Calculated properties

formula & case & functional & remark & result \\
\hline
tetragonal (P4mm) PbTiO3(001) sandwiched between SrO-terminated SrRuO3(001) electrodes under short-circuit conditions & 13 cation planes thick, ending in TiO2, cubic perovskite SrRuO3 strained to fit the film, abrupt single-domain model, polarity named as it started & spin-polarized r2SCAN+rVV10 on geometries relaxed without spin & the same calculation in HSE06 missed its lab check; the film lost most of its polarization as it relaxed; sensitive to spin & electron barrier height for polarization directed away from the interface 0.86 eV; electron injection barrier at the electrode to which the polarization points 0.40 eV; hole barrier height for polarization directed away from the interface 1.00 eV; EF − EV at the interface that the polarisation points towards 1.46 eV \\
a shorted capacitor of polar (Pca21) Hf0.5Zr0.5O2 (001) between Ti-ended TiN(111) electrodes & 6 cation planes thick, ordered alloy, rock-salt TiN strained to fit the film, abrupt single-domain model, polarization counted from cubic fluorite & LDA on r2SCAN+rVV10 geometries & the same calculation in HSE06 missed its lab check; the film is so thin that its interfaces distort its middle; the film became distorted at an interface & electron barrier height for polarization directed away from the interface 0.63 eV; electron injection barrier at the electrode to which the polarization points 0.34 eV; hole barrier height for polarization directed away from the interface 3.27 eV; EF − EV at the interface that the polarisation points towards 3.57 eV \\
short-circuited V(001)/wurtzite Al0.67Sc0.33N(0001)/V(001) capacitor & 8 cation planes thick, ordered alloy with zigzag chains of the rarer cation, bcc V strained to fit the film, single domain & spin-polarized r2SCAN+rVV10 on geometries relaxed without spin & the same calculation in HSE06 missed its lab check; the electrode is strained by up to 5.4%; an interface reacted; a band edge is near the Fermi level in r2SCAN+rVV10, so carriers may spill into the film & electron barrier height for polarization directed away from the interface 1.03 eV; electron injection barrier at the electrode to which the polarization points 0.21 eV; hole barrier height for polarization directed away from the interface 2.08 eV; EF − EV at the interface that the polarisation points towards 2.90 eV \\
tetragonal (P4mm) BaTiO3(001) sandwiched between SrO-terminated SrRuO3(001) electrodes under short-circuit conditions & single-domain TiO2-terminated slab, 21 cation layers thick, cubic perovskite SrRuO3 constrained to the slab's in-plane lattice, abrupt contacts & PBEsol with a finer k-mesh on r2SCAN+rVV10 geometries & the same calculation in HSE06 missed its lab check; a band edge may be pinned at the Fermi level & electron barrier height for polarization directed away from the interface 0.91 eV; electron injection barrier at the electrode to which the polarization points 0.13 eV; hole barrier height for polarization directed away from the interface 0.90 eV; EF − EV at the interface that the polarisation points towards 1.67 eV \\
short-circuited Hf(0001)/Pca2_1-Hf0.5Zr0.5O2(001)/Hf(0001) heterostructure & tFE = 8 cation layers, ordered cations, hcp-Hf strained to the FE lattice, abrupt monodomain model, P vs. cubic fluorite & RPBE on r2SCAN+rVV10 geometries & the same calculation in HSE06 missed its lab check; the electrode is strained by up to 5.1% & electron barrier height for polarization directed away from the interface 0.84 eV; electron injection barrier at the electrode to which the polarization points 1.22 eV; hole barrier height for polarization directed away from the interface 3.32 eV; EF − EV at the interface that the polarisation points towards 2.95 eV \\
short-circuited Au(111)/wurtzite Al0.67Sc0.33N(0001)/Au(111) capacitor & 8 cation monolayers, chemically ordered with zigzag rows of the minor cation, single-domain state, abrupt contacts to fcc Au strained onto the film & RPBE on r2SCAN+rVV10 geometries & the same calculation in HSE06 missed its lab check; an electrode reconstructed & electron barrier height for polarization directed away from the interface 1.90 eV; electron injection barrier at the electrode to which the polarization points 1.24 eV; hole barrier height for polarization directed away from the interface 0.83 eV; EF − EV at the interface that the polarisation points towards 1.49 eV \\
a shorted capacitor of wurtzite GaN (0001) between Ti-ended TiB2(0001) electrodes & 8 cation planes thick, AlB2-type TiB2 strained to fit the film, abrupt single-domain model & RPBE on r2SCAN+rVV10 geometries & the same calculation in HSE06 missed its lab check; the electrode is strained by up to 5.2%; carriers spilled into the film in r2SCAN+rVV10, so barriers and fields reflect a pinned band edge, not the interface; in GaN, electron barriers came out too high and hole barriers too low & electron barrier height for polarization directed away from the interface -0.14 eV; electron injection barrier at the electrode to which the polarization points 0.76 eV; hole barrier height for polarization directed away from the interface 2.14 eV; EF − EV at the interface that the polarisation points towards 1.24 eV \\
short-circuited Mo(110)/Pca2_1-Hf0.5Zr0.5O2(001)/Mo(110) heterostructure & 8 cation planes thick, ordered alloy, bcc Mo strained to fit the film, abrupt single-domain model, polarization counted from cubic fluorite, with 1/2 O added and 1/2 H added for each outermost cation at its top interface, polarized toward the top interface & TASK on r2SCAN+rVV10 geometries & the same calculation in HSE06 missed its lab check & electron barrier height for polarization directed away from the interface 1.92 eV; electron injection barrier at the electrode to which the polarization points 1.79 eV; hole barrier height for polarization directed away from the interface 3.42 eV; EF − EV at the interface that the polarisation points towards 3.54 eV \\
a shorted capacitor of tetragonal (P4mm) KNbO3 (001) between Ag(001) electrodes & 17 cation planes thick, ending in NbO2, fcc Ag strained to fit the film, abrupt single-domain model, polarity named as it started & LDA on r2SCAN+rVV10 geometries & the same calculation in HSE06 missed its lab check; the film lost most of its polarization as it relaxed; sensitive to the k-mesh; carriers spilled into the film in r2SCAN+rVV10, so barriers and fields reflect a pinned band edge, not the interface; rough, as the potential in the film isn't linear & electron barrier height for polarization directed away from the interface -0.51 eV; electron injection barrier at the electrode to which the polarization points -0.46 eV; hole barrier height for polarization directed away from the interface 1.99 eV; EF − EV at the interface that the polarisation points towards 1.95 eV \\
short-circuited W(110)/Pca2_1-Hf0.5Zr0.5O2(001)/W(110) heterostructure & 8 cation layers thick, ordered alloy under +2% biaxial strain, bcc W strained to match the film, abrupt interfaces, single domain, polarization relative to cubic fluorite & HSE06 band edges on the r2SCAN+rVV10 line-up & this method missed its lab check & electron barrier height for polarization directed away from the interface 1.96 eV; electron injection barrier at the electrode to which the polarization points 2.30 eV; hole barrier height for polarization directed away from the interface 3.75 eV; EF − EV at the interface that the polarisation points towards 3.40 eV \\
a shorted capacitor of monoclinic (P21/c) ZrO2 (001) between Ru(0001) electrodes & 8 cation planes thick, clamped to the polar phase's lattice, twofold axis a along the polar phase's long axis, hcp Ru strained to fit the film, abrupt single-domain model & PBEsol on r2SCAN+rVV10 geometries & the same calculation in HSE06 missed its lab check; the electrode is strained by up to 5.5% & n-type Schottky barrier height ΦBn (mean of the two interfaces) 0.92 eV; p-type SBH (average of both contacts) 2.72 eV \\
(0001)-oriented wurtzite Al0.67Sc0.33N between short-circuited titanium-terminated TiN(111) electrodes & 8 cation planes thick, ordered alloy with zigzag chains of the rarer cation, at -1% biaxial strain, rock-salt TiN strained to fit the film, abrupt single-domain model & HSE06 band edges on the r2SCAN+rVV10 line-up & this method missed its lab check; the electrode is strained by up to 6.5% & electron barrier height for polarization directed away from the interface 1.17 eV; electron injection barrier at the electrode to which the polarization points 2.28 eV; hole barrier height for polarization directed away from the interface 3.33 eV; EF − EV at the interface that the polarisation points towards 2.22 eV \\
(0001)-oriented wurtzite Al0.67Sc0.33N between short-circuited carbon-terminated TaC(111) electrodes & idealized single-domain stack with sharp interfaces, film of 8 cation planes with minority cations ordered in zigzag chains, its in-plane lattice imposed on TaC (NaCl prototype) & PBEsol in Quantum ESPRESSO on r2SCAN+rVV10 geometries & the same calculation in HSE06 missed its lab check & electron barrier height for polarization directed away from the interface 1.47 eV; electron injection barrier at the electrode to which the polarization points 1.85 eV; hole barrier height for polarization directed away from the interface 1.42 eV; EF − EV at the interface that the polarisation points towards 1.04 eV \\
(0001)-oriented wurtzite AlN between short-circuited nitrogen-terminated TiN(111) electrodes & monodomain ferroelectric 8 cation layers thick, rocksalt-structured TiN strained to be commensurate with it, sharp interfaces & TASK on r2SCAN+rVV10 geometries & the same calculation in HSE06 missed its lab check; an electrode reconstructed; sensitive to the k-mesh & electron barrier height for polarization directed away from the interface 3.39 eV; electron injection barrier at the electrode to which the polarization points 3.90 eV; hole barrier height for polarization directed away from the interface 2.63 eV; EF − EV at the interface that the polarisation points towards 2.12 eV \\
MoN(0001)/w-Ga0.67Sc0.33N(0001)/MoN(0001) junction in short circuit with Mo termination of both electrodes & 8 cation planes thick, ordered alloy with zigzag chains of the rarer cation, NiAs-type MoN strained to fit the film, single domain & PBEsol on r2SCAN+rVV10 geometries & the same calculation in HSE06 missed its lab check; an interface reacted & electron barrier height for polarization directed away from the interface 0.89 eV; electron injection barrier at the electrode to which the polarization points 0.89 eV; hole barrier height for polarization directed away from the interface 2.12 eV; EF − EV at the interface that the polarisation points towards 2.12 eV \\
short-circuited capacitor of tetragonal P4mm PbTiO3(001) with Ir-terminated IrAl(001) electrodes & 16 cation planes thick, ending in TiO2 below and PbO above, CsCl-type IrAl strained to fit the film, abrupt single-domain model, polarized toward the top interface & HSE06 band edges on the r2SCAN+rVV10 line-up & this method missed its lab check; the electrode is strained by up to 8.3% & electron barrier height for polarization directed away from the interface 1.25 eV; electron injection barrier at the electrode to which the polarization points 1.23 eV; hole barrier height for polarization directed away from the interface 1.69 eV; EF − EV at the interface that the polarisation points towards 1.71 eV \\